K<sub>5</sub>Sr<sub>2</sub>Bi<sub>3</sub> (I4/mmm) (keeping the K<sub>5</sub>Sr<sub>2</sub>Sb<sub>3</sub> lattice) was studied in PBE0, where its theoretical minimum direct band gap equals 1.161 eV.